First-principles data

- Al4Pd2IrSr (No. 166): r²SCAN occupation n_5d per Ir atom 8.2, barycentre of the filled part of the Ir 5d band referenced to the Fermi energy -3.63 eV, occupation n_4d per Pd atom 9.3, barycentre of the filled part of the Pd 4d band referenced to the Fermi energy -4.02 eV, occupation n_3p per Al atom 2.3, barycentre of the filled part of the Al 3p band referenced to the Fermi energy -3.52 eV
- spinel CrLiGeO4 (No. 74): r²SCAN+U occupation n_2p per O atom 5.0, barycentre of the filled part of the O 2p band referenced to the valence band edge Ev -3.45 eV